Within r2SCAN+U+rVV10, monoclinic CrNbO6Ti(11-1) (No. 7) is found to have a surface energy of 1.36 J/m².

Within DFT (r2SCAN), cubic InPd3Sc4(321) (No. 229) is found to have a surface energy of 1.24 J/m².

The (010) surface of RhSi (Pnma) was studied in DFT (r2SCAN), where its surface energy equals 1.88 J/m².

hexagonal GaTi6Zn(10-10) (No. 187) was studied in DFT (r2SCAN), where its surface energy equals 1.91 J/m².

Within DFT (r2SCAN), monoclinic O7Sc5(31-1) (No. 12) is found to have a surface energy of 1.30 J/m².

The (0001) surface of 2H-NbS2 (P63/mmc) was studied in r2SCAN+rVV10, where its surface energy equals 0.18 J/m².

hexagonal Mn6SmSn6(20-21) (No. 191) was studied in RPBE, where its surface energy equals 0.93 J/m².

Within DFT (r2SCAN), monoclinic Hf3MgN4(201) (No. 12) is found to have a surface energy of 1.71 J/m².

monoclinic C4HfTi5(11-2) (No. 12) was studied in DFT (PBEsol), where its surface energy equals 2.00 J/m².

Within DFT (r2SCAN), triclinic B2Pd13(03-4) (No. 2) is found to have a surface energy of 1.75 J/m².

Within DFT (r2SCAN), orthorhombic GeRuV2(110) (No. 40) is found to have a surface energy of 2.27 J/m².

monoclinic O32Ti7Zn16Zr(22-1) (No. 12) was studied in DFT (r2SCAN) (remark: may be polar), where its surface energy equals 1.44 J/m².

Within DFT (r2SCAN), tetragonal GaHf2(321) (No. 140) is found to have a surface energy of 2.13 J/m².

tetragonal AgTh2(332) (No. 140) was studied in r2SCAN+rVV10, where its surface energy equals 1.39 J/m².

Within r2SCAN+rVV10, rhombohedral CdIn4P4Se(11-20) (No. 160) is found to have a surface energy of 0.77 J/m².

Within DFT (r2SCAN), cubic NdNiSb(100) (No. 216) (without spin polarization) is found to have a surface energy of 1.10 J/m².